Compound & Case & Functional & Remark & O 1s XPS binding energy shift (initial-state approximation) referenced to the mean of all O sites in the defect-free film [eV] & Initial-state oxygen 1s core-electron binding energy minus that of the same atom without the defect [eV] \\
\hline
low-density amorphous InGaZnO$_{4}$ (4.75 g/cm³) & O atom (bonded to 1 In and 2 Ga; 3.46 Å from the defect) at an O vacancy holding one H (charge -1; as H on metal; the missing O was bonded to 2 In and 1 Ga; nearest metals Ga at 1.7 Å, In at 2.6 Å, Ga at 3.2 Å, Zn at 3.3 Å and In at 3.5 Å) & r2SCAN meta-GGA & not checked against measurements; a learned potential made the glass; it may ionize in a larger cell; metals trap two of the electrons, and in HSE06 such forms are almost never as stable as charge +1; without the cell's charged background, about 0.2 eV higher per unit of positive charge; with the core hole its sign may differ & -0.68 & -0.75 \\